Computed values

At the r2SCAN level, NaLaZrTiO6 (P2/m) (remark: doubtful: the cell and its end members may not have kept one structure) shows a mixing enthalpy with respect to Cmmm NaLaTi2O6 and Cmmm NaLaZr2O6 of 17.60 meV per atom.